According to r2SCAN, PbCdSTe [R3m] has a hole mass (harmonic mean over directions) of 0.361 m_e. According to r2SCAN, Al7 As2 Sb5 [R3m] (+2% biaxial strain parallel to (0001), zero out-of-plane strain) has a hole mass (harmonic mean over directions) of 0.241 m_e, an energy relative to the unstrained cell of 9.679 meV/atom and a mean in-plane stress, positive in tension of 2.692 GPa. At the PBEsol level, Ag1 Ga2 Na1 Se4 [I$\bar{4}$2m] (remark: doubtful) shows a hole mass (harmonic mean over directions) of 0.745 m_e. According to r2SCAN, O6 Si2 Sn1 [C222] has a hole mass (harmonic mean over directions) of 1.955 m_e. At the HISS level, CH7N7O4 [Pc] (remark: doubtful) shows a hole mass (harmonic mean over directions) of 5.218 m_e. According to PBEsol, Hg1 Pb4 S5 [R$\bar{3}$m] has a hole mass (harmonic mean over directions) of 0.341 m_e. At the r2SCAN level, Cr1 H6 La1 [R$\bar{3}$m] (remark: not the ground state) shows a hole mass (harmonic mean over directions) of 0.382 m_e, a shear modulus (Hill average) of 35.97 GPa, a Young's modulus (Hill average) of 89.91 GPa, an elastic constant C11 of 137.7 GPa, an elastic constant C12 of 34.30 GPa and an elastic constant C13 of 36.47 GPa. At the PBEsol+U+SOC level, C1 Cl2 La2 [P$\bar{3}$m1] shows a hole mass (harmonic mean over directions) of 1.795 m_e. At the TM level, Al2 F8 Hf1 [C2/m] shows a hole mass (harmonic mean over directions) of 1.946 m_e. At the AK13 level, Cd5 O1 Te4 [I$\bar{4}$m2] (at p = 0.5 GPa) shows a hole mass (harmonic mean over directions) of 1.196 m_e. At the rVV10 level, C$_{16}$H$_{10}$HgN$_4$S$_4$ [C2] (remark: doubtful: the cell isn't fully relaxed) shows a hole mass (harmonic mean over directions) of 7.861 m_e. According to TM, Br1 I3 Sn1 [Pmn2$_1$] (remark: doubtful) has a hole mass (harmonic mean over directions) of 1.314 m_e. According to PBEsol, Bi3 O16 Sb1 V4 [P2] (remark: doubtful: two programs disagree under PBEsol) has a hole mass (harmonic mean over directions) of 1.590 m_e. According to rVV10, carbon dioxide [P4$_2$/mnm] (at p = 2 GPa) (remark: doubtful: two programs disagree under rVV10) has a hole mass (harmonic mean over directions) of 2.442 m_e. According to LDA, C9H8ClNO3 [P-1] (remark: doubtful) has a hole mass (harmonic mean over directions) of 5.428 m_e. According to r2SCAN, KInP2S7 [C2] (at 2 GPa) (remark: doubtful) has a hole mass (harmonic mean over directions) of 1.261 m_e.